DFT results

Task: estimate the LAK result for SnSi5GeC5 (space group Pm) (remark: doubtful: it includes the strain energy of another functional's geometry).
Answer: energy of mixing ΔE_mix (reference states: SnSi5Ge6 and SnSi5C6, both in space group Pm) 287.9 meV per atom

Task: estimate the Stillinger-Weber (force field) result for ordered ZnS0.5Se0.25Te0.25 (space group Cm).
Answer: B_0 85 GPa

Q: What does GFN1-xTB (tight binding) give for Ti6CN5 (space group P2/m)?
A: The Voigt–Reuss–Hill shear modulus is 108.6 GPa, the polycrystalline Young's modulus (Hill) is 283.2 GPa and the VRH Poisson's ratio is 0.304.

Task: estimate the r²SCAN+SOC result for TiTaAl4 (space group Amm2).
Answer: electronic density of states near the Fermi level (within about 0.2 eV) 0.392 states/eV per atom